First-principles data

## a-InGaZnO4 at a low density of 5.53 g/cm³, O atom (neighbours Ga at 1.84 Å (which has 4 O), In at 2.10 Å (4 O), In at 2.14 Å (4 O); 3.48 Å from the defect) at an O vacancy (charge 0; the missing O was bonded to 3 In and 1 Zn; nearest metals In at 1.7 Å, Zn at 2.0 Å, In at 2.5 Å, In at 2.9 Å and In at 2.9 Å)
r2SCAN meta-GGA results
remark: such values missed their lab check; a learned potential made the glass
quadrupole coupling C_Q of ¹⁷O: 5.65 MHz
field-gradient asymmetry η: 0.24

## amorphous 10:1:1 indium-gallium-zinc oxide, O atom (bonded to 2 In and 1 Ga; 2.83 Å from the defect) at an O vacancy holding one H (charge -1; as H on metal; the missing O was bonded to 3 In; nearest metals In at 2.1 Å, In at 2.2 Å, In at 2.3 Å, In at 2.6 Å and In at 3.6 Å)
LAK on r2SCAN geometries results
remark: such values missed their lab check; a learned potential made the glass; it may ionize in a larger cell; metals trap two of the electrons, and in HSE06 such forms are almost never as stable as charge +1
quadrupole coupling C_Q of ¹⁷O: 5.23 MHz

## amorphous 3:1:2 indium-gallium-zinc oxide, O atom (bonded to 1 In, 1 Ga and 2 Zn; 3.01 Å from the defect) at an O vacancy holding two H (charge 0; as two H on metals; the missing O was bonded to 2 In and 1 Ga; nearest metals Ga at 1.8 Å, In at 2.1 Å, In at 2.4 Å, Ga at 3.4 Å and Zn at 3.5 Å)
HSE06 on r2SCAN geometries results
remark: such values missed their lab check; a learned potential made the glass
quadrupole coupling C_Q of ¹⁷O: -2.26 MHz

## amorphous 2:1:1 indium-gallium-zinc oxide, O atom (bonded to 1 In and 2 Ga; 3.89 Å from the defect) at an O vacancy (charge +2; the missing O was bonded to 2 Ga and 1 Zn; nearest metals Zn at 2.0 Å, Ga at 2.2 Å, Ga at 2.3 Å, Ga at 2.5 Å and Ga at 3.3 Å)
HSE06 on r2SCAN geometries results
remark: such values missed their lab check; a learned potential made the glass; the sign means little, as η is near 1
quadrupole coupling C_Q of ¹⁷O: 5.11 MHz

## amorphous 1:3:2 indium-gallium-zinc oxide, O atom (bonded to 1 In and 2 Zn; 3.97 Å from the defect) at interstitial H (charge +1; as a hydroxyl; nearest metals Zn at 2.4 Å, Zn at 2.5 Å, In at 2.6 Å, Ga at 2.6 Å and In at 2.7 Å)
r2SCAN meta-GGA results
remark: such values missed their lab check; a learned potential made the glass
quadrupole coupling C_Q of ¹⁷O: 4.68 MHz
field-gradient asymmetry η: 0.25

## a-In-Ga-O (cation ratio In:Ga = 1:1), O atom (bonded to 1 In and 2 Ga at 1.86 to 2.23 Å), undefected host, quenched structure no. 4
r2SCAN with semicore states results
remark: such values missed their lab check; a learned potential made the glass
quadrupole coupling C_Q of ¹⁷O: 5.67 MHz

## amorphous 1:4:1 indium-gallium-zinc oxide, O atom (bonded to 2 Ga and 1 Zn; 2.70 Å from the defect) at an O vacancy (charge 0; the missing O was bonded to 1 In and 1 Ga; nearest metals Ga at 1.6 Å, In at 1.7 Å, Ga at 2.8 Å, Zn at 3.0 Å and Ga at 3.7 Å)
LAK on r2SCAN geometries results
remark: such values missed their lab check; a learned potential made the glass
quadrupole coupling C_Q of ¹⁷O: 4.81 MHz